Calculated properties

| Formula | Case | Method | Remark | Result |
|---|---|---|---|---|
| amorphous In-Ga-Zn oxide (In:Ga:Zn = 3:2:1) | defect-free | HSE06 on r²SCAN geometries | such values missed their lab check, which had only other elements; a learned potential made the glass | mean size of the quadrupole coupling C_Q of ¹¹⁵In (mean over 8 quenched samples) 216 MHz; mean size of the quadrupole coupling C_Q of ¹¹⁵In (lowest of 8 quenched samples) 198 MHz; mean size of the quadrupole coupling C_Q of ¹¹⁵In (highest of 8 quenched samples) 232 MHz; scatter (1σ) of the mean size of the quadrupole coupling C_Q of ¹¹⁵In (over 8 quenched samples) 14 MHz |
| amorphous In-Ga mixed oxide with a molar In-to-Ga ratio of 1:5 | 12 In atoms, defect-free, quenched sample 7 | HSE06 on r²SCAN geometries | such values missed their lab check, which had only other elements; a learned potential made the glass | mean size of the quadrupole coupling C_Q of ¹¹⁵In (over all) 220 MHz; mean size of the quadrupole coupling C_Q of ¹¹⁵In (over the 4 bonded to 5 O) 209 MHz; mean size of the quadrupole coupling C_Q of ¹¹⁵In (over the 6 bonded to 6 O) 189 MHz |
| amorphous In-Ga mixed oxide with a molar In-to-Ga ratio of 1:2 | 24 In atoms, defect-free, quenched sample 3 | r2SCAN | such values missed their lab check, which had only other elements; a learned potential made the glass | mean size of the quadrupole coupling C_Q of ¹¹⁵In (over all) 225 MHz; mean size of the quadrupole coupling C_Q of ¹¹⁵In (over the 9 bonded to 5 O) 224 MHz; mean size of the quadrupole coupling C_Q of ¹¹⁵In (over the 14 bonded to 6 O) 233 MHz |
| amorphous In-Ga-Zn-O (In:Ga:Zn = 1:1:4) | defect-free | HSE06 on r²SCAN geometries | such values missed their lab check, which had only other elements; a learned potential made the glass | mean size of the quadrupole coupling C_Q of ¹¹⁵In (mean over 6 quenched samples) 213 MHz; mean size of the quadrupole coupling C_Q of ¹¹⁵In (lowest of 6 quenched samples) 183 MHz; mean size of the quadrupole coupling C_Q of ¹¹⁵In (highest of 6 quenched samples) 249 MHz; scatter (1σ) of the mean size of the quadrupole coupling C_Q of ¹¹⁵In (over 6 quenched samples) 23 MHz |
| amorphous In-Ga mixed oxide with a molar In-to-Ga ratio of 1:1 | 36 In atoms, defect-free, quenched sample 7 | HSE06 on r²SCAN geometries | such values missed their lab check, which had only other elements; a learned potential made the glass | mean size of the quadrupole coupling C_Q of ¹¹⁵In (over all) 229 MHz; mean size of the quadrupole coupling C_Q of ¹¹⁵In (over the 16 bonded to 5 O) 240 MHz; mean size of the quadrupole coupling C_Q of ¹¹⁵In (over the 19 bonded to 6 O) 213 MHz |
| amorphous In-Zn mixed oxide with a molar In-to-Zn ratio of 5:1 | 60 In atoms, defect-free, quenched sample 6 | r2SCAN | such values missed their lab check, which had only other elements; a learned potential made the glass | mean size of the quadrupole coupling C_Q of ¹¹⁵In (over all) 209 MHz; mean size of the quadrupole coupling C_Q of ¹¹⁵In (over the 29 bonded to 5 O) 212 MHz; mean size of the quadrupole coupling C_Q of ¹¹⁵In (over the 29 bonded to 6 O) 203 MHz |